Al4P3As [Amm2] | PBE | formation enthalpy: -0.6 eV per atom
Hf2Zn [I4/mmm] | PBEsol | formation enthalpy: -0.2 eV per atom
MoS2, atomically thin sheet | vdW-DF-cx | formation enthalpy: -1.1 eV per atom
ZrTiN [Pmn21] | PET-MAD-S 1.6 (machine-learned potential) | formation enthalpy: -1.4 eV per atom
In2Al2As3Sb [C2] | PBEsol+D3(BJ) (remark: doubtful: it includes the strain energy of another functional's geometry) | formation enthalpy: -0.2 eV per atom
MgZnTe2 [P3m1] | PET-OMAD-S (machine-learned potential) | formation enthalpy: -0.6 eV per atom
HfTiSi2 [P21/m] | r2SCAN | formation enthalpy: -0.8 eV per atom
WVO4 [Pnc2] | r2SCAN | formation enthalpy: -2.4 eV per atom
CsVBr3 [P63/mmc] | PBEsol (remark: not the ground state) | formation enthalpy: -1.4 eV per atom
MnFeCo4Ni2 [P3m1], 2 + 2 superlattice | PBEsol | formation enthalpy: 0.0 eV per atom
InAlO3 [P63/mmc] | PBEsol | formation enthalpy: -2.4 eV per atom
AgAuCuIn [Pmm2], periodic 1/1 multilayer | WC (remark: doubtful: it includes the strain energy of another functional's geometry) | formation enthalpy: 0.0 eV per atom
Y2Nb2N4SeS [P-6m2], periodic 1/1 multilayer | PBE (remark: doubtful: it includes the strain energy of another functional's geometry) | formation enthalpy: -1.3 eV per atom
HfTiPdZn [P4/mmm], periodic 2/2 multilayer | MACE-MPA-0 (machine-learned potential) | formation enthalpy: -0.4 eV per atom
LaCuSn [P63/mmc] | r2SCAN (remark: doubtful: it includes the strain energy of another functional's geometry) | formation enthalpy: -0.7 eV per atom
Cs2CdPbCl6 [Fm-3m] | PBEsol | formation enthalpy: -1.5 eV per atom
ZrTi2VSi2Ge2 [Pmmm], periodic 2/2 multilayer | PBE | formation enthalpy: -0.4 eV per atom
TiCrN2 [P4/mmm], periodic 1/1 multilayer | PBE (remark: doubtful: it includes the strain energy of another functional's geometry) | formation enthalpy: -1.1 eV per atom
HfZrSeSTe2 [Pm], periodic 1/1 multilayer | PBEsol (remark: doubtful: it includes the strain energy of another functional's geometry) | formation enthalpy: -1.2 eV per atom
RbLiS [P4/nmm] | PBE+D3(BJ) (remark: doubtful: it includes the strain energy of another functional's geometry) | formation enthalpy: -1.3 eV per atom
NaAgCl2 [P4/mmm], periodic 3/3 multilayer | r2SCAN | formation enthalpy: -1.4 eV per atom
TaSiC2 [P63mc] | PBE (remark: doubtful: it includes the strain energy of another functional's geometry) | formation enthalpy: 0.1 eV per atom
CsKNa2Au4 [Pmmm], periodic 1/1 multilayer | r2SCAN | formation enthalpy: -0.3 eV per atom
Hg2TeSe [P3m1] | PBE (remark: doubtful: it includes the strain energy of another functional's geometry) | formation enthalpy: -0.1 eV per atom